KLi6I7 (space group Cmc21); r²SCAN+rVV10 (remark: without LO-TO splitting); highest-frequency Γ mode without LO–TO splitting 333 cm⁻¹
KGeSiH (space group #186); r²SCAN with independent particles and r²SCAN's gap, where absorption reaches 1 per μm (remark: by direct transitions alone, 0.19 eV above the indirect gap); photon energy at α = 1 × 10⁴ cm⁻¹ 2.00 eV